Calculated properties

rhombohedral ZrTaCoNi3 (space group R3m, #160) was studied in DFT (LDA) (remark: doubtful: it includes the strain energy of another functional's geometry), where its energy of mixing from ZrTaCo4 and ZrTaNi4 in the F-43m structure equals -4.706 meV/atom.